Simulation summary

α-cristobalite GeO$_2$(0 0 1) slab in #92, 10.8 Å film by DFT (LDA) -> EA 6.14 eV
WFeO$_4$Cl in #129, freestanding sheet, 1 layer by DFT-HSE06 (remark: not the ground state) -> EA 5.83 eV
ordered Hf$_{0.5}$Zr$_{0.5}$SSe in #8, freestanding sheet, 1 layer by rev-vdW-DF2 -> EA 5.32 eV
WMgCa$_2$N$_4$(0 1 0) slab in #31, 12.8 Å film by SCAN -> EA 1.22 eV
ZnSb2 in P43212, (100) surface, 8.9 Å film by DFT (LDA) -> EA 4.18 eV
GaLiO$_2$(1 1 0) slab in #122, 9.5 Å film by DFT-PBEsol -> EA 3.63 eV
ZnCaSbH(11$\bar{2}$0) slab in #166, 8.6 Å film by DFT-r2SCAN -> EA 3.00 eV
ScSiSe$_3$, Ge$_\text{Si}$ center in a sheet, 1 in 8 by DFT-HSE06 -> EA 4.62 eV